First-principles data

- bare C54-TiSi2(001), reaction SiMe3(NMe2) → C5H14NSi* + H* (by C-H scission; SiMe3(NMe2) = (dimethylamino)trimethylsilane), 1.57 nm² cell, gas at 10 Pa: transition-state theory on optB88-vdW//r2SCAN+rVV10 (remark: r2SCAN+rVV10 missed its lab check on sticking probabilities; the slab has a lower form) log10 of the reactive uptake coefficient at 250 °C -3.9
- amorphous In-Ga-Zn-O (In:Ga:Zn = 5:1:3), In atom (neighbours O at 2.04, 2.05, 2.05, 2.24 and 2.51 Å; nearest metal Ga at 3.22 Å; 2.28 Å from the defect) at an O vacancy (charge +2; the missing O was bonded to 3 In and 1 Zn; nearest metals In at 2.3 Å, In at 2.7 Å, Zn at 2.7 Å, In at 2.8 Å and In at 3.4 Å): r²SCAN (remark: not checked against measurements; a learned potential made the glass; includes a lasting rearrangement of the glass; without the cell's charged background, about 0.2 eV higher per unit of positive charge; with the core hole its sign may differ) initial-state ΔBE(In 1s) vs. the In mean in the defect-free film 0.21 eV, initial-state In 1s core-level shift (CLS) from the same atom's binding energy in the pristine structure 0.60 eV
- the reaction MoCp2* → Mo(Cp)* + (Cp)* on Mo(110): RPBE//rev-vdW-DF2 barrier height from the adsorbed reactant to the transition state 0.16 eV
- hydroxyl-covered monoclinic HfO2(-111) with OH densities of 2.3 nm⁻² (terminal) and 2.3 nm⁻² (bridging), C atom (bonded to 2 F and C, and to O of the surface) of intact adsorbed hexafluorobutadiene, coverage 0.76 per nm²: PBEsol ΔSCF on r2SCAN+rVV10 geometries (remark: not checked against measurements; a bond of the surface opens) C 1s binding energy shift relative to C bonded to 2 F and C in gas-phase C4F6 -0.65 eV
- GaN, F substituting for N next to P substituting for N, in its lowest form at each charge: HSE (remark: not checked against measurements) P_min (q = +2, E_F at VBM), lowest principal value of the elastic dipole tensor P_ij (P > 0 for expansion) 20.9 eV, intermediate principal component of the defect elastic dipole in charge state +2, Fermi energy at the valence-band maximum, positive for a defect that expands the host 27.7 eV, largest eigenvalue of the defect force-dipole tensor at charge +2, with the Fermi level at the valence band edge (positive when the defect expands the lattice) 29.8 eV
- surface step Ru(CH3)* + O* → Ru(CH2)* + OH* on the (0001) face of ruthenium: rev-vdW-DF2 (remark: this method missed its lab check) activation energy relative to the separately adsorbed reactants 1.43 eV
- clean Cu(111), ordered monolayer of the thiol C2H6S (R-SH → RS* + ½ H2, R = ethyl), 5.21 molecules per nm², 2 per cell: BEEF-vdW on rev-vdW-DF2 geometries (remark: not checked against measurements; without the metal adatoms that real thiolates bind) monolayer formation energy per molecule from the uncoated substrate and the vapor (negative values favorable) -0.77 eV
- phosphorus adatom on the (110) face of RhAl with both aluminum and rhodium in the terminating layer: optB88-vdW//rev-vdW-DF2 (remark: the same calculation in rev-vdW-DF2 missed its lab check) ΔE_f [PH3(g)/H2(g) reference] -0.85 eV
- a-SiO2 with an OH site density of 4.1 sites/nm², WF6 adsorbed on a full inhibitor layer of acetic acid (bound by AcOH + OH* → C2H3O2* + H2O; 3.4 per nm²), less one molecule per cell,, 1.45 nm² cell: optB88-vdW//r2SCAN+rVV10 (remark: not checked against measurements; one patch of a glass that a learned potential made; the slab has a lower form) molecular ΔE_ads (negative for binding) -0.52 eV
- clean (100)-oriented TiN surface, tricarbonyl(trimethylenemethane)ruthenium adsorbed on a full inhibitor layer of hexanethiol (bound by HexSH → C6H13S* + ½ H2; 5.6 per nm²), 1.78 nm² cell: r2SCAN+rVV10 (remark: its electronic state is in doubt) shortest O–H distance between the molecule and an inhibitor (O in the molecule, H in the inhibitor) 2.55 Å, h(Ru) of the precursor above the uppermost heavy atom of the unperturbed layer 3.9 Å, net charge of the adsorbed molecule by Bader charge analysis -0.01 e
- the gas-phase dissociative ionization e⁻ + ZrI4 → ZrI3⁺ + I + 2 e⁻: r2SCAN-D4//ωB97X-D3(BJ) (remark: not checked against measurements; includes a large, rough spin-orbit shift) thermochemical threshold E_th(0 K) 10.75 eV
- borophosphosilicate glass with three B and two P to 14 Si (modelled as Si28B6P4O75), reaction P=O + H2O → P(OH)-OH of one molecule with one P=O bond, at one 1.45 Å bond picked as typical, with the attacked P bonded to O at 1.45, O at 1.57, O at 1.57 and O at 1.58 Å, and the double bond's O to P at 1.45 Å, the 1st of 2 such, in the product: r2SCAN+rVV10 (remark: the glass is a bond-switching model) q_Bader(attacked P) 3.76 e, net charge of the double-bond O atom (Bader partitioning) -1.38 e, QTAIM charge of the molecule's O atom -1.43 e, QTAIM charge of the transferred H atom 0.65 e
- beta-N4Si3 (P63/m, #176), Ti substituting for Si next to the H interstitial, charge 0, spin 1/2, about Cs symmetry, nucleus: Ti with 5 N at 1.91 to 2.54 Å and 1 H at 2.32 Å, part of the defect and with the most spin: r2SCAN on HSE06 geometries (remark: transition-metal guests' couplings missed their lab check; much of the isotropic part may be the PAW potential's error; the orbital term is left out, and may be large; in a test radical the isotropic part was over 25% off the all-electron value) isotropic part of the ⁴⁷Ti hyperfine tensor 26.3 MHz
- AsGa, P substituting for Ga, charge +2: HSE P self-force constant (same in all directions) 12.0 eV/Å²
- Al(C2H5)F2(ads) → AlF2(ads) + C2H5(ads) on mixed-terminated (Al/Ni) NiAl(110): optB88-vdW//rev-vdW-DF2 (remark: this method puts whole depositions too far uphill) reaction energy with each species adsorbed separately 0.69 eV
- amorphous In2O3, In atom (bonded to 6 O; 3.69 Å from the defect) at interstitial H (charge -1; as H on metal; nearest metals In at 1.8 Å, In at 1.9 Å, In at 3.2 Å, In at 3.3 Å and In at 3.4 Å): LAK on r2SCAN geometries (remark: such values missed their lab check, which had only other elements; a learned potential made the glass; usually not the lowest form at this charge; includes a lasting rearrangement of the glass; the sign means little, as η is near 1) QCC C_Q for In-115 -214 MHz